r2SCAN predicts that Gd2SiO5 (P21/c) has a bulk modulus K of 138 GPa.
r2SCAN+rVV10 predicts that alpha-cesium fluorosulfinate has a magnetic moment per atom of 0.00 μB per atom.
r2SCAN+U predicts that cubic Ca6MoO8 (Fm-3m, no. 225) has a magnetic moment per atom of 0.00 μB per atom.
r2SCAN predicts that rhombohedral Al36IrTi36Zr35 (R-3m, no. 166) has a volumetric mass density of 5.08 g/cm3, an energy relative to the most stable decomposition products of 57 meV/atom, an atomisation energy per atom of 5.03 eV atom⁻¹ and a density of states at the Fermi level of 0.89 per eV per atom.